Simulation summary

monoclinic PtGe2 (platinum digermanide) [P21/c, no. 14] was studied in r2SCAN meta-GGA, where its shortest distance between two atoms equals 2.483 Å.
Within r2SCAN meta-GGA, monoclinic ThTlTe2Br [P21/m, no. 11] is found to have a shortest distance between two atoms of 2.788 Å.